BaPt2ZnIn in #119 was studied in r²SCAN, where its interband contribution to ε_2 at 3 eV equals 12 and its interband contribution to ε_2 at 5 eV equals 4.3. Within r²SCAN, Ba5Pd6 in #65 is found to have an interband contribution to ε_2 at 0.5 eV of 35, an interband contribution to ε_2 at 0.75 eV of 29, an interband contribution to ε_2 at 1 eV of 23, an interband contribution to ε_2 at 1.25 eV of 16, an interband contribution to ε_2 at 1.5 eV of 14 and an interband contribution to ε_2 at 2 eV of 11. Ir4SnBi12 in #204 was studied in r2SCAN+rVV10, where its interband contribution to ε_2 at 3 eV equals 20 and its interband contribution to ε_2 at 5 eV equals 8.5. ScMg2CSb in #123 was studied in r²SCAN, where its interband contribution to ε_2 at 3 eV equals 14 and its interband contribution to ε_2 at 5 eV equals 9.0. Within r²SCAN, LaAu2Zn in Pnma is found to have an interband contribution to ε_2 at 0.5 eV of 83, an interband contribution to ε_2 at 0.75 eV of 66, an interband contribution to ε_2 at 1 eV of 46, an interband contribution to ε_2 at 1.25 eV of 34, an interband contribution to ε_2 at 1.5 eV of 28 and an interband contribution to ε_2 at 2 eV of 18. Zr4Os2C in #227 was studied in r²SCAN, where its interband contribution to ε_2 at 3 eV equals 18 and its interband contribution to ε_2 at 5 eV equals 11. Within r²SCAN, Au3ZnGa in P21/m is found to have an interband contribution to ε_2 at 3 eV of 7.1 and an interband contribution to ε_2 at 5 eV of 4.5. Within r²SCAN, MnNiCuAl in F-43m is found to have an interband contribution to ε_2 at 3 eV of 10 and an interband contribution to ε_2 at 5 eV of 7.5. Within r²SCAN, D03 FeCo3 is found to have an interband contribution to ε_2 at 0.5 eV of 14, an interband contribution to ε_2 at 0.75 eV of 12, an interband contribution to ε_2 at 1 eV of 7.1, an interband contribution to ε_2 at 1.25 eV of 6.0, an interband contribution to ε_2 at 1.5 eV of 11 and an interband contribution to ε_2 at 2 eV of 17. Within r²SCAN, Y3Ni2Si3 in #63 is found to have an interband contribution to ε_2 at 3 eV of 13 and an interband contribution to ε_2 at 5 eV of 9.2. Within r²SCAN, Ta2Nb10RuAu3 in Pmmm is found to have an interband contribution to ε_2 at 0.5 eV of 128, an interband contribution to ε_2 at 0.75 eV of 89, an interband contribution to ε_2 at 1 eV of 65, an interband contribution to ε_2 at 1.25 eV of 51, an interband contribution to ε_2 at 1.5 eV of 45 and an interband contribution to ε_2 at 2 eV of 35. Sc3Rh7As4 in #12 was studied in r²SCAN, where its interband contribution to ε_2 at 0.5 eV equals 48, its interband contribution to ε_2 at 0.75 eV equals 33, its interband contribution to ε_2 at 1 eV equals 32, its interband contribution to ε_2 at 1.25 eV equals 25, its interband contribution to ε_2 at 1.5 eV equals 24 and its interband contribution to ε_2 at 2 eV equals 24. CaGaSi in #109 was studied in r²SCAN, where its interband contribution to ε_2 at 0.5 eV equals 16, its interband contribution to ε_2 at 0.75 eV equals 13, its interband contribution to ε_2 at 1 eV equals 12, its interband contribution to ε_2 at 1.25 eV equals 13, its interband contribution to ε_2 at 1.5 eV equals 12 and its interband contribution to ε_2 at 2 eV equals 11. Sr2PdCuAs4 in Amm2 was studied in r²SCAN, where its interband contribution to ε_2 at 3 eV equals 7.1 and its interband contribution to ε_2 at 5 eV equals 8.1. Within r2SCAN+rVV10, Ba3AgO in C2/m is found to have an interband contribution to ε_2 at 3 eV of 4.1 and an interband contribution to ε_2 at 5 eV of 3.5. Within r²SCAN, Zr2PtCu in #11 is found to have an interband contribution to ε_2 at 0.5 eV of 56, an interband contribution to ε_2 at 0.75 eV of 51, an interband contribution to ε_2 at 1 eV of 43, an interband contribution to ε_2 at 1.25 eV of 32, an interband contribution to ε_2 at 1.5 eV of 30 and an interband contribution to ε_2 at 2 eV of 18. Sr2Ru2CP2 in #12 was studied in r²SCAN, where its interband contribution to ε_2 at 3 eV equals 9.3 and its interband contribution to ε_2 at 5 eV equals 6.7. Within r²SCAN, Hf2NbCo in #123 is found to have an interband contribution to ε_2 at 0.5 eV of 52, an interband contribution to ε_2 at 0.75 eV of 53, an interband contribution to ε_2 at 1 eV of 43, an interband contribution to ε_2 at 1.25 eV of 35, an interband contribution to ε_2 at 1.5 eV of 32 and an interband contribution to ε_2 at 2 eV of 23. Within r²SCAN, Zr2Rh5Sb in #55 is found to have an interband contribution to ε_2 at 3 eV of 23 and an interband contribution to ε_2 at 5 eV of 12. Ga8Al3 in #12 was studied in r²SCAN, where its interband contribution to ε_2 at 3 eV equals 3.7 and its interband contribution to ε_2 at 5 eV equals 0.75. CaCu4Ag in #216 was studied in r²SCAN, where its interband contribution to ε_2 at 0.5 eV equals 48, its interband contribution to ε_2 at 0.75 eV equals 48, its interband contribution to ε_2 at 1 eV equals 47, its interband contribution to ε_2 at 1.25 eV equals 28, its interband contribution to ε_2 at 1.5 eV equals 17 and its interband contribution to ε_2 at 2 eV equals 12. V4MnRu3 in #123 was studied in r²SCAN, where its interband contribution to ε_2 at 0.5 eV equals 74, its interband contribution to ε_2 at 0.75 eV equals 39, its interband contribution to ε_2 at 1 eV equals 31, its interband contribution to ε_2 at 1.25 eV equals 32, its interband contribution to ε_2 at 1.5 eV equals 29 and its interband contribution to ε_2 at 2 eV equals 31. La4SiBiTe2 in #10 was studied in r2SCAN+rVV10, where its interband contribution to ε_2 at 3 eV equals 9.2 and its interband contribution to ε_2 at 5 eV equals 9.4. Y5Ni2Al3 in #63 was studied in r²SCAN, where its interband contribution to ε_2 at 3 eV equals 11 and its interband contribution to ε_2 at 5 eV equals 5.5.